DFT results

crystal & symmetry & method & result \\
\hline
AlB2-type TaB₂ & - & LDA & electronic density of states near the Fermi level (within about 0.2 eV) 0.324 states/eV per atom; average Fermi velocity 9.071 10⁵ m/s; intraband plasma frequency ωp (isotropic average) 9.324 eV; basal-plane Drude plasma energy ħω_p 9.234 eV; c-axis Drude plasma frequency 9.500 eV; direction-averaged ρλ 5.675 10⁻¹⁶ Ω m² \\
RhTe & P63/mmc & GGA-PBE & electronic density of states near the Fermi level (within about 0.2 eV) 0.679 states/eV per atom; average Fermi velocity 5.424 10⁵ m/s \\